Computed values

We ran PBEsol on Zn6S2TeSe3 (P1) (+1.5% uniaxial strain along [001], other dimensions held) and found that its theoretical direct gap E_g,dir is 1.234 eV.